Calculated properties

Within r²SCAN, γ-CuTi-type AgTi (remark: doubtful) is found to have an average Fermi velocity of 4.241 10⁵ m/s.
ZnPt2Rh (#65) ((001) plane strained biaxially by -4.5%) was studied in HSEsol, where its average Fermi velocity equals 5.843 10⁵ m/s, its total energy per atom referenced to zero strain equals 80.19 meV per atom and its ⟨σ_∥⟩ (tension positive) equals -21.41 GPa.
Within rSCAN, AlAuNi2 (#123) is found to have an average Fermi velocity of 2.789 10⁵ m/s.
Within BLYP, AuMo (#67) (at the lattice parameters of NbAu) is found to have an average Fermi velocity of 3.839 10⁵ m/s.